Calculated properties

Compound; Method; Remark; Harmonic free energy of adsorption at 10 Pa (200 °C) [eV]; Harmonic free energy of adsorption at 10 Pa (300 °C) [eV]; Harmonic free energy of adsorption at 10 Pa (400 °C) [eV]
SiH₃N(C(CH₃)(NCH(CH₃)₂))(CH(CH₃)₂) adsorbed on a NiSi₂(111) slab terminated by Si atoms; optB88-vdW//rev-vdW-DF2; the same calculation in rev-vdW-DF2 missed its lab check on binding energies; 0.56; 0.85; 1.13